Computed values

compound  space group  case  functional  average phonon linewidth-to-frequency ratio at 100 K from the Boltzmann transport equation with r2SCAN [%]
SrMo2O7  C2/c  temperature: 100  Boltzmann equation in r2SCAN  32.96